{"compound": "Co2SnGe", "space_group": "P2_1/c", "system": "(0 0 1) surface plane, 8.1 Å film", "method": "HISS", "calculated band gap [eV]": 0.00}
{"compound": "PdZnF4", "space_group": "I-4", "system": "neutral interstitial F (F_i), 24-atom cell", "method": "GGA-PBEsol", "largest displacement magnitude among host-lattice atoms [Å]": 0.100}
{"compound": "NbPd2", "space_group": "I4/mmm", "system": "(1 1 0) surface plane, 7.1 Å film", "method": "optB88-vdW", "remark": "doubtful: it includes the strain energy of another functional's geometry", "surface energy γ [J m-2]": 1.87}
{"compound": "MgCd2S3", "space_group": "P3m1", "system": "neutral vacancy on the S sublattice (VS) (next to 4 Cd), 24-atom cell", "method": "HSE06@PBE", "calculated largest spacing between adjacent energy levels near the Fermi level [eV]": 1.887, "calculated HOMO-LUMO energy gap ΔEHL [eV]": 1.887}
{"compound": "Rb2NaRhBr6", "space_group": "P-3m1", "method": "r2SCAN+SOC", "remark": "doubtful: it includes the strain energy of another functional's geometry", "E_form [eV per atom]": -1.51}
{"compound": "Mg2Ir2Si", "space_group": "P4/mbm", "method": "MACE-MPA-0 (machine-learned potential)", "remark": "without LO-TO splitting", "maximum zone-center phonon frequency (no LO-TO splitting) [cm-1]": 361}
{"compound": "CsKAc2Cl8", "space_group": "Imma", "method": "PET-MAD-S 1.6 (machine-learned potential)", "mean atomic volume [Å^3/atom]": 32.8}
{"compound": "NbWS3Se", "system": "neutral S-on-Se antisite in a sheet, 36-atom cell", "method": "r2SCAN meta-GGA", "electronic density of states near the Fermi level (within about 0.4 eV) [states/eV per atom]": 0.399}
{"compound": "V2WSi2", "space_group": "P4/mbm", "system": "(1 0 0) surface plane, 19.3 Å film", "method": "N12", "work function φ [eV]": 4.39}
{"compound": "CrIrNi", "system": "(010)-oriented film, about 8 Å thick (on the ordered crystal's own axes), with Mn for the outermost Cr", "method": "r2SCAN meta-GGA", "remark": "doubtful", "net magnetic moment μ [μB/atom]": 0.62}
{"compound": "Rh3Cu4", "space_group": "I4/mmm", "system": "Ag substituting for Rh (AgRh) (next to 8 Cu and 4 Rh), 6.67% Ag", "method": "rev-vdW-DF2", "electronic density of states near the Fermi level (within about 0.4 eV) [states/eV per atom]": 0.908}
{"compound": "Sc4MoAl3", "space_group": "I4/mmm", "method": "WC", "remark": "doubtful: it includes the strain energy of another functional's geometry", "E_form [eV per atom]": -0.37}
{"compound": "ZrTi3CrC5", "space_group": "R3m", "system": "neutral vacancy on the Zr sublattice (VZr), 40-atom cell, from the pure elements", "method": "HSE06 hybrid DFT", "remark": "doubtful: it includes the strain energy of another functional's geometry", "defect formation energy [eV]": 7.26}
{"compound": "Ga5AlN3As3", "space_group": "P31m", "system": "(10-10) surface, 10.7 Å film", "method": "HSE06 hybrid DFT", "calculated band gap [eV]": 0.62}
{"compound": "Mg4PdAl", "space_group": "I422", "method": "MS-B86bl", "E_form [eV per atom]": -0.31}
{"compound": "MgPtPdAg", "space_group": "Pmmm", "system": "neutral Mg-on-Pd antisite (MgPd), 32-atom cell", "method": "HSE06 hybrid DFT", "electronic density of states near the Fermi level (within about 0.4 eV) [states/eV per atom]": 0.235}